DFT results

Within phonons alone in r2SCAN, at 300 K, ZrNbRh₆ (P6₃/mmc, hexagonal) is found to have a r2SCAN electron mean free path at room temperature, including any spin-orbit correction of 7.8 nm and a resistivity due to phonon scattering at room temperature, calculated with the r2SCAN functional and any correction for spin-orbit interaction of 15.07 μΩ-cm.
Within the Boltzmann equation for a metal (on r2SCAN's electron-phonon coupling, with PBEsol's spin-orbit correction), Pd₃Bi₂S₂ (I2₁3, cubic) is found to have a r2SCAN electron mean free path at room temperature, including any spin-orbit correction of 6.6 nm, a ρ_ph(300 K) of 65.14 μΩ-cm, a r2SCAN square-wire resistivity ρ (w = 8 nm, T = 300 K, any SOC correction included) of 105.0 μΩ-cm, a Drude relaxation time at room temperature (r2SCAN, with any spin-orbit correction) of 10.1 fs, a maximum-to-minimum directional resistivity ratio from r2SCAN with any spin-orbit coupling correction of 1.00 and a lowest principal value of ρ_e-ph at room temperature from r2SCAN with any correction for spin-orbit interaction of 65.14 μΩ-cm.
Within the Boltzmann equation for a metal (on r2SCAN's electron-phonon coupling, with PBEsol's spin-orbit correction), Y4NiAu3 (Pmm2) is found to have a r2SCAN electron mean free path at room temperature, including any spin-orbit correction of 6.1 nm, a resistivity due to phonon scattering at room temperature, calculated with the r2SCAN functional and any correction for spin-orbit interaction of 31.37 μΩ-cm, a r2SCAN square-wire resistivity ρ (w = 8 nm, T = 300 K, any SOC correction included) of 34.8 μΩ-cm, a Drude relaxation time at room temperature of 12.1 fs, a maximum-to-minimum directional resistivity ratio from r2SCAN with any spin-orbit coupling correction of 2.70 and a lowest principal value of ρ_e-ph at room temperature from r2SCAN with any correction for spin-orbit interaction of 24.24 μΩ-cm.
Within phonons alone in r2SCAN, at 300 K, Ti3GaN (Cmcm) is found to have a r2SCAN electron mean free path at room temperature, including any spin-orbit correction of 4.6 nm and a ρ_ph(300 K) of 30.14 μΩ-cm.
Within phonons alone in r2SCAN, at 300 K, Ti₃NbN₄ (Pm3̄m, cubic) is found to have a r2SCAN electron mean free path at room temperature, including any spin-orbit correction of 2.3 nm and a resistivity due to phonon scattering at room temperature, calculated with the r2SCAN functional and any correction for spin-orbit interaction of 25.77 μΩ-cm.
RbIn (R3̄m, rhombohedral) was studied in phonons alone in r2SCAN, at 300 K, where its r2SCAN electron mean free path at room temperature, including any spin-orbit correction equals 5.8 nm and its resistivity due to phonon scattering at room temperature, calculated with the r2SCAN functional and any correction for spin-orbit interaction equals 76.01 μΩ-cm.
Within the Boltzmann equation for a metal (on r2SCAN's electron-phonon coupling, with PBEsol's spin-orbit correction), Hf₄PdAg (P4/mmm, tetragonal) is found to have a r2SCAN electron mean free path at room temperature, including any spin-orbit correction of 6.8 nm, a ρ_ph(300 K) of 35.20 μΩ-cm, a r2SCAN square-wire resistivity ρ (w = 8 nm, T = 300 K, any SOC correction included) of 46.7 μΩ-cm, a Drude relaxation time at room temperature (r2SCAN, with any spin-orbit correction) of 10.9 fs, a maximum-to-minimum directional resistivity ratio from r2SCAN with any spin-orbit coupling correction of 2.20 and a lowest principal value of ρ_e-ph at room temperature from r2SCAN with any correction for spin-orbit interaction of 28.80 μΩ-cm.
Within phonons alone in r2SCAN, at 300 K, B2 YRh is found to have a r2SCAN electron mean free path at room temperature, including any spin-orbit correction of 28.4 nm and a ρ_ph(300 K) of 5.92 μΩ-cm.
ordered Hf₀.₇₅Ti₀.₂₅N (R3̄m, rhombohedral) was studied in the Boltzmann equation for a metal (on r2SCAN's electron-phonon coupling, with PBEsol's spin-orbit correction), where its r2SCAN electron mean free path at room temperature, including any spin-orbit correction equals 3.8 nm, its resistivity due to phonon scattering at room temperature, calculated with the r2SCAN functional and any correction for spin-orbit interaction equals 23.91 μΩ-cm, its r2SCAN square-wire resistivity ρ (w = 8 nm, T = 300 K, any SOC correction included) equals 32.4 μΩ-cm, its Drude relaxation time at room temperature (r2SCAN, with any spin-orbit correction) equals 4.2 fs, its maximum-to-minimum directional resistivity ratio equals 1.15 and its e-ph-limited resistivity at room temperature, minimised over current direction equals 22.88 μΩ-cm.
TiTa₄W₃ (Pmmm, orthorhombic) was studied in the Boltzmann equation for a metal (on r2SCAN's electron-phonon coupling, with PBEsol's spin-orbit correction), where its r2SCAN electron mean free path at room temperature, including any spin-orbit correction equals 5.8 nm, its resistivity due to phonon scattering at room temperature, calculated with the r2SCAN functional and any correction for spin-orbit interaction equals 18.98 μΩ-cm, its r2SCAN square-wire resistivity ρ (w = 8 nm, T = 300 K, any SOC correction included) equals 18.6 μΩ-cm, its Drude relaxation time at room temperature (r2SCAN, with any spin-orbit correction) equals 8.9 fs, its maximum-to-minimum directional resistivity ratio equals 2.66 and its e-ph-limited resistivity at room temperature, minimised over current direction equals 12.36 μΩ-cm.
Within phonons alone in r2SCAN, at 300 K, Ba₄Ag₃In (Pmm2, orthorhombic) is found to have a r2SCAN electron mean free path at room temperature, including any spin-orbit correction of 4.9 nm and a resistivity due to phonon scattering at room temperature, calculated with the r2SCAN functional and any correction for spin-orbit interaction of 70.61 μΩ-cm.
Within the Boltzmann equation for a metal (on r2SCAN's electron-phonon coupling, with PBEsol's spin-orbit correction), Y₃HgSe₂ (Immm, orthorhombic) is found to have a r2SCAN electron mean free path at room temperature, including any spin-orbit correction of 7.3 nm, a ρ_ph(300 K) of 42.02 μΩ-cm, a r2SCAN square-wire resistivity ρ (w = 8 nm, T = 300 K, any SOC correction included) of 53.9 μΩ-cm, a Drude relaxation time at room temperature (r2SCAN, with any spin-orbit correction) of 14.4 fs, a maximum-to-minimum directional resistivity ratio from r2SCAN with any spin-orbit coupling correction of 1.38 and a lowest principal value of ρ_e-ph at room temperature from r2SCAN with any correction for spin-orbit interaction of 36.25 μΩ-cm.
SrCa2Si6 (C2/m) was studied in phonons alone in r2SCAN, at 300 K, where its r2SCAN electron mean free path at room temperature, including any spin-orbit correction equals 17.8 nm and its resistivity due to phonon scattering at room temperature, calculated with the r2SCAN functional and any correction for spin-orbit interaction equals 25.44 μΩ-cm.
Within phonons alone in r2SCAN, at 300 K, Ti₁₀Ga₃As₃ (P6̄2m, hexagonal) is found to have a r2SCAN electron mean free path at room temperature, including any spin-orbit correction of 3.8 nm and a resistivity due to phonon scattering at room temperature, calculated with the r2SCAN functional and any correction for spin-orbit interaction of 71.95 μΩ-cm.
Within phonons alone in r2SCAN, at 300 K, Nb₂B₃ (Cmcm, orthorhombic) is found to have a r2SCAN electron mean free path at room temperature, including any spin-orbit correction of 9.8 nm and a resistivity due to phonon scattering at room temperature, calculated with the r2SCAN functional and any correction for spin-orbit interaction of 11.79 μΩ-cm.
Within the Boltzmann equation for a metal (on r2SCAN's electron-phonon coupling, with PBEsol's spin-orbit correction), SbTeSe₄ (P2/m, monoclinic) is found to have a r2SCAN electron mean free path at room temperature, including any spin-orbit correction of 1.8 nm, a resistivity due to phonon scattering at room temperature, calculated with the r2SCAN functional and any correction for spin-orbit interaction of 212.06 μΩ-cm, a r2SCAN square-wire resistivity ρ (w = 8 nm, T = 300 K, any SOC correction included) of 218.3 μΩ-cm, a Drude relaxation time at room temperature (r2SCAN, with any spin-orbit correction) of 4.0 fs, a maximum-to-minimum directional resistivity ratio of 1.59 and an e-ph-limited resistivity at room temperature, minimised over current direction of 184.99 μΩ-cm.